First-principles data

TiAl (P4/mmm), L1_0 structure, equibiaxial tension in the (110) plane, stress-free along the normal
functional: DFT-r2SCAN
remark: past the first instability in r2SCAN
minimum phonon frequency over q-points commensurate with a small supercell at a biaxial strain of 6% (excluding acoustic modes at Γ, imaginary given as negative): -1.35 THz
minimum phonon frequency over q-points commensurate with a small supercell at a biaxial strain of 8% (excluding acoustic modes at Γ, imaginary given as negative): -2.00 THz
minimum phonon frequency over q-points commensurate with a small supercell at a biaxial strain of 12% (excluding acoustic modes at Γ, imaginary given as negative): -3.07 THz
minimum phonon frequency over q-points commensurate with a small supercell at a biaxial strain of 18% (excluding acoustic modes at Γ, imaginary given as negative): -4.09 THz